| compound | space group | functional | result |
|---|---|---|---|
| triclinic V4O3F9 | No. 1 | r2SCAN+U | total magnetic moment per atom 0.31 μ_B/atom |
| tetragonal Ir3YP | No. 107 | r²SCAN | electronic density of states at the Fermi level N(EF) 0.51 per eV per atom |
| monoclinic In5Mg | No. 12 | r²SCAN | electronic density of states at the Fermi level N(EF) 0.38 per eV per atom |
| Rh4Cu3Sb | I4/mmm | r²SCAN | V/N 13.7 A^3/atom |
| orthorhombic ScNaK2O3 | No. 67 | r2SCAN+SOC | hole-band spin splitting 0.00 meV; valence-band spin-splitting strength αv 0.00 eV Å; conduction-band spin splitting Δc 0.00 meV; CB spin-splitting coefficient α 0.00 eV Å |
| tetragonal SnMgY | No. 139 | r²SCAN | Mg–Sn nearest-neighbor distance 3.08 angstrom; Y–Sn nearest-neighbor distance 3.15 angstrom |
| monoclinic IrBa4Br4 | No. 12 | r2SCAN+rVV10 | mean Ba Bader volume 29.4 Å^3; mean Ir Bader volume 44.2 Å^3; mean Br Bader volume 39.4 Å^3 |
| hexagonal AlSr3N3 | No. 176 | r²SCAN | single-crystal elastic constant C11 103 GPa; single-crystal elastic constant C12 26.3 GPa; single-crystal elastic constant C13 46.5 GPa; single-crystal elastic constant C33 133 GPa; single-crystal elastic constant C44 38.4 GPa |
| SrCaCuGeSi2 | Fmmm | r²SCAN | electronic density of states at the Fermi level N(EF) 0.14 per eV per atom |
| hexagonal Zn15Ag | No. 187 | r²SCAN | ⟨q_Bader⟩(Ag) -0.38 e; ⟨q_Bader⟩(Zn) 0.03 e |
| Fr2Pd3S4 | Fmmm | r2SCAN+rVV10 | Pd–S nearest-neighbor distance 2.36 angstrom; Fr–S nearest-neighbor distance 3.64 angstrom |
| tetragonal SnIn3Au4Sr2 | No. 115 | r²SCAN | Sn 5s orbital occupancy per atom 1.6; centroid of the occupied Sn 5s PDOS (EF = 0) -7.39 eV; Sn 5p orbital occupancy per atom 3.0; centroid of the occupied Sn 5p PDOS (EF = 0) -3.06 eV |